Calculated properties

crystal; case; functional; remark; molecular adsorption energy (negative if bound) [eV]
bare W(110); "tricarbonyl(cycloheptatriene)molybdenum adsorbed on a full inhibitor layer of aniline (bound by aniline → C6H6N* + ½ H2; 2.7 per nm²), less one molecule per cell,, 1.48 nm² cell"; r²SCAN+rVV10; not checked against measurements; -1.41
a-Al2O3 (7.2 OH/nm²) bearing O-Co(C5H5)* formed by O-H* + Cp2Co → O-Co(C5H5)* + CpH; H2 adsorbed, 1.11 nm² of surface per supercell; HSE06-D3(BJ)//r²SCAN+rVV10; "not checked against measurements; includes a rearrangement of the surface; its electronic state is in doubt; one patch of a glass that a learned potential made; the precursor's own reaction is doubtful; the slab has a lower form"; 0.00
β-Si3N4(0001) with 6.0 Si-H/nm² and 6.0 NH/nm²; (cyclopentadienyl)tris(dimethylamido)hafnium adsorbed, 1.50 nm² of surface per supercell; optB88-vdW//r²SCAN+rVV10; not checked against measurements; -0.93
Ru(0001)-(2×2)-O (0.25 ML, hcp sites); "HfCl4 adsorbed on a full inhibitor layer of butanethiol (bound by BuSH → C4H9S* + ½ H2; 5.7 per nm²), 1.76 nm² of surface per supercell"; r²SCAN+rVV10; not checked against measurements; -0.36
surface-chlorinated (-111)-oriented monoclinic HfO2 carrying 2.3 terminally bound and 6.9 bridge-bonded Cl per nm²; methoxo(methyl)bis(methylcyclopentadienyl)hafnium adsorbed, 1.31 nm² of surface per supercell; r²SCAN+rVV10; "not checked against measurements; includes the strain of a crowded layer"; -0.76
amorphous WO3, OH coverage 4.1 nm⁻² (native WOx model); "MoO2Cl2 adsorbed on a full inhibitor layer of 3-hexyne (bound by hexyne + H* → C6H11*; 2.7 per nm²), less one molecule per cell,, 1.46 nm² of surface per supercell"; r²SCAN+rVV10; "not checked against measurements; one patch of a glass that a learned potential made"; -0.64
fluorine-terminated TiN(111) with fluorine on every site that the next nitrogen layer would occupy; (cyclopentadienyl)tris(dimethylamido)hafnium adsorbed, 0.93 nm² of surface per supercell; optB88-vdW//r²SCAN+rVV10; not checked against measurements; -0.93
bare Pt(111) slab; "tetrakis(dimethylamido)hafnium adsorbed on a full inhibitor layer of butylphosphonic acid (bound by BuPO3H2 → PC4H10O3* + ½ H2; 4.8 per nm²), 1.67 nm² of surface per supercell"; r²SCAN+rVV10; not checked against measurements; -1.19
amorphous SiO2 with 4.1 OH per nm²; "tetrakis(dimethylamido)molybdenum adsorbed on a full inhibitor layer of bis(dimethylamino)dimethylsilane (bound by SiMe2(NMe2)2 + H* → SiC4H12N* + C2H7N; 2.1 per nm²), less one molecule per cell,, 1.45 nm² cell"; HSE06-D3(BJ)//r²SCAN+rVV10; "not checked against measurements; one patch of a glass that a learned potential made; the reference layer relaxed to a lower form; the slab has a lower form"; -0.84
clean C54-TiSi2(001) surface; "MoO2Cl2 adsorbed on a full inhibitor layer of bis(dimethylamino)dimethylsilane (bound by SiMe2(NMe2)2 → SiC4H12N* + C2H6N*; 1.3 per nm²), less one molecule per cell,, 1.57 nm² of surface per supercell"; rev-vdW-DF2//r²SCAN+rVV10; "not checked against measurements; its electronic state is in doubt; the slab has a lower form"; -4.73
bare Cu(111); "(cyclopentadienyl)tris(dimethylamido)hafnium adsorbed on a full inhibitor layer of isopropanol (bound by iPrOH → C3H7O* + ½ H2; 3.4 per nm²), less one molecule per cell,, 1.48 nm² cell"; r²SCAN+rVV10; not checked against measurements; -1.10
bare cubic TaN(100), distorted; "MoCl5 adsorbed on a full inhibitor layer of (dimethylamino)trimethylsilane (bound by SiMe3(NMe2) → SiC5H14N* + ½ H2; 1.9 per nm²), less one molecule per cell,, 1.54 nm² of surface per supercell"; rev-vdW-DF2//r²SCAN+rVV10; "not checked against measurements; its electronic state is in doubt; the ideal slab's distortion is peculiar to this cell"; -6.98